crystal  functional  remark  surface reaction energy ΔE, each adsorbate in its own cell [eV]
the reaction Ta(CH3O)4(NH3)* → Ta(CH3O)4* + NH3* on N-terminated ε-TaN(10-11)  r2SCAN+rVV10//rev-vdW-DF2  this method puts whole depositions too far uphill  -1.02